ordered Ga0.75Al0.25Se [P6_3mc] by r2SCAN+rVV10 shifted to the HSE06 gap -> refractive index extrapolated to infinite wavelength 2.62, optical permittivity ε_opt 6.88, index of refraction n for 589 nm light 2.85, optical birefringence (λ → ∞) 0.078, birefringence Δn at 589 nm 0.036, optical absorption edge at 1 μm⁻¹ (direct transitions only) 2.37 eV